Simulation summary

ordered Mg0.5Zn0.5Se (R3m, no. 160) by PBEsol+D3 → mh* (harmonic average over directions) 0.328 m₀, G_VRH 17.95 GPa, VRH Young's modulus 48.87 GPa, C11 87.85 GPa, C12 45.39 GPa
Zr4N4Cl3I, two-dimensional structure by r²SCAN → mh* (harmonic average over directions) 0.510 m₀
GaB3P4 (P-43m) by GGA-PBEsol (remark: doubtful: the gap is so narrow that the bands may be inverted) → mh* (harmonic average over directions) 0.236 m₀
perovskite BaHfS3 by r²SCAN (remark: doubtful) → mh* (harmonic average over directions) 0.413 m₀
SrH4O3 (Pmc21, no. 26), two-dimensional structure, layer count 2 by PBE+D3(BJ) (remark: doubtful) → mh* (harmonic average over directions) 3.735 m₀
BaCaZrTiO6 (F-43m, no. 216) by r²SCAN (remark: doubtful) → mh* (harmonic average over directions) 1.245 m₀
WMo2S2Se4 (Cm, no. 8), two-dimensional structure, layer count 2 by PBE+D3(BJ) → mh* (harmonic average over directions) 1.160 m₀
BaSr2TiMoO8 (R3m) by GGA-PBE (remark: doubtful) → mh* (harmonic average over directions) 1.567 m₀
HfZrTiS6 (R3, no. 146) by r2SCAN+D3(BJ) → mh* (harmonic average over directions) 0.694 m₀
Li4ZnCdCl8 (F-43m, no. 216) by PBE+D3 (remark: doubtful) → mh* (harmonic average over directions) 1.128 m₀
PbHgTe2 (R3m), sheet, 2 layers by r2SCAN+D3(BJ) → mh* (harmonic average over directions) 0.741 m₀
Ti2N2O (Cc, no. 9) by r²SCAN (remark: doubtful) → mh* (harmonic average over directions) 1.178 m₀
monoclinic GeAs (C2/m), sheet, 1 layer by r2SCAN+D3(BJ) → mh* (harmonic average over directions) 0.386 m₀
W2MoS3Se3 (Cm, no. 8) by GLLB-SC → mh* (harmonic average over directions) 0.783 m₀
CdZnCl4 (C2/m) by GGA-PBEsol (remark: doubtful) → mh* (harmonic average over directions) 1.349 m₀
Sc4AlInN6 (Pm, no. 6) by WC (remark: doubtful) → mh* (harmonic average over directions) 0.642 m₀